Simulation summary

Cd₂Mg₅ZnTe₈ in Amm2
functional: optB88-vdW
hole mass (harmonic mean over directions): 0.323 m_e

MnAlSi in I4mm
functional: DFT-r2SCAN
remark: doubtful
hole mass (harmonic mean over directions): 1.096 m_e

HgB₂SnO₆ in R-3
functional: DFT-PBEsol
hole mass (harmonic mean over directions): 1.657 m_e
shear modulus (Hill average): 39.08 GPa
Young's modulus (Hill average): 107.2 GPa
elastic constant C11: 267.8 GPa
elastic constant C12: 130.3 GPa
elastic constant C13: 101.1 GPa

Sn4Ge4Se5Te3 in Pm
functional: rev-vdW-DF2
hole mass (harmonic mean over directions): 0.289 m_e

PdSeI₂ in P-1
functional: SCAN+rVV10
remark: doubtful: the gap is so narrow that the bands may be inverted
hole mass (harmonic mean over directions): 0.636 m_e

bismuth telluride (Bi₂Te₃) in R3m
functional: DFT (LDA)
remark: doubtful: the gap is so narrow that the bands may be inverted
hole mass (harmonic mean over directions): 0.153 m_e
observed: Bi2Te3 (R-3m): hole mass 0.2 m_e (300 K)

BaPdO3 in P63mc
functional: DFT-r2SCAN
remark: doubtful
hole mass (harmonic mean over directions): 3.204 m_e

BaSrNiH4 in Cmcm
functional: vdW-DF3-opt2
remark: doubtful
hole mass (harmonic mean over directions): 1.172 m_e

MgZrIrAl in F-43m
functional: DFT-PBEsol
hole mass (harmonic mean over directions): 0.617 m_e
shear modulus (Hill average): 64.81 GPa
Young's modulus (Hill average): 170.0 GPa
elastic constant C11: 194.5 GPa
elastic constant C12: 128.6 GPa

Bi₂STeI₂ in Pm, two-dimensional (2D) nanosheet, 1 layer
functional: rVV10
hole mass (harmonic mean over directions): 0.732 m_e

LuInI₆ in C2, two-dimensional (2D) nanosheet, 2 layers
functional: rev-vdW-DF2
remark: doubtful
hole mass (harmonic mean over directions): 0.571 m_e

Pb₈Se₃Te₅ in P2/m
functional: DFT-PBEsol
remark: doubtful: the gap is so narrow that the bands may be inverted
hole mass (harmonic mean over directions): 0.100 m_e

Sn₂PtS₄Se₂ in Cm, two-dimensional (2D) nanosheet, 1 layer
functional: rev-vdW-DF2
hole mass (harmonic mean over directions): 0.402 m_e

SrCdAsI in R-3m, two-dimensional (2D) nanosheet, 1 layer
functional: optB88-vdW
hole mass (harmonic mean over directions): 0.217 m_e

MgVI₄ in P2/m
functional: HISS
remark: doubtful
hole mass (harmonic mean over directions): 3.280 m_e

Al₅As₄P in I-4
functional: DFT-PBEsol
hole mass (harmonic mean over directions): 0.255 m_e

In₆Ga₂TeSe₇ in Cm
functional: PBEsol+D3(BJ)
hole mass (harmonic mean over directions): 0.158 m_e

CsBr2F in P4/mmm
functional: DFT (LDA)
remark: doubtful
hole mass (harmonic mean over directions): 1.741 m_e

WMoSSe₃ in Pm, two-dimensional (2D) nanosheet, 2 layers
functional: rev-vdW-DF2
hole mass (harmonic mean over directions): 1.380 m_e

InAl₃P₃As in Pm
functional: mBEEF
hole mass (harmonic mean over directions): 0.411 m_e

PbGe₂Br₆ in C2/m
functional: DFT-r2SCAN
remark: doubtful
hole mass (harmonic mean over directions): 1.088 m_e

Cs₂TeI₄ in I4/mmm
functional: r2SCAN+D3(BJ)-ATM
hole mass (harmonic mean over directions): 3.971 m_e

Sb6S4Te5 in Cm
functional: r2SCAN+D3(BJ)
remark: doubtful: the result may have an error that comes from the set-up or the analysis
hole mass (harmonic mean over directions): 0.237 m_e

In3Ga2P5 in C2
functional: DFT-PBEsol
hole mass (harmonic mean over directions): 0.159 m_e
shear modulus (Hill average): 39.18 GPa
Young's modulus (Hill average): 99.44 GPa
Poisson's ratio (Hill average): 0.269
Vickers hardness (empirical estimate): 5.916 GPa

Cs2NaAs in P63/mmc
functional: DFT-r2SCAN
hole mass (harmonic mean over directions): 2.730 m_e

Ga5PAs3Sb in Imm2
functional: DFT (LDA)
hole mass (harmonic mean over directions): 0.069 m_e

InGeS₃ in P-31m
functional: r2SCAN+D3(BJ)-ATM
hole mass (harmonic mean over directions): 1.297 m_e

KNaAuAsO₄ in I-4
functional: DFT-PBEsol
remark: doubtful: the gap is so narrow that the bands may be inverted
hole mass (harmonic mean over directions): 2.722 m_e

Cr₂Ga₂Se₃S₃ in Cm
functional: rev-vdW-DF2
remark: doubtful
hole mass (harmonic mean over directions): 0.835 m_e

MgLuAlO₄ in R3m
functional: BEEF-vdW
hole mass (harmonic mean over directions): 2.114 m_e

Fr₅HF₄ in I4/m
functional: DFT-HSE06
remark: doubtful
hole mass (harmonic mean over directions): 1.403 m_e

lithium disulfide (LiS) in Fmmm
functional: vdW-DF3-opt1
hole mass (harmonic mean over directions): 0.786 m_e